Calculated properties

LAK ΔSCF on r²SCAN geometries run on (010)-oriented monoclinic HfO₂ between two (001)-oriented TiN electrodes with O added at an areal density of 3.7 nm⁻², O atom (bonded to 1 Al at 1.84 Å and 2 Hf at 2.04 to 2.22 Å; bonded to the added Al; 2.0 Å into the monoclinic HfO2(010) from the electrode's outer plane) at Al on Ti's site (in the electrode's outer plane) in a stack (remark: atoms' shifts narrowly missed their lab check; one small model of the interface; the shift's zero is unsure by a few tenths of an eV) finished: O 1s CLS vs. the average BE 3–5.5 Å from the metal in defect-free m-HfO₂(010) = -0.17 eV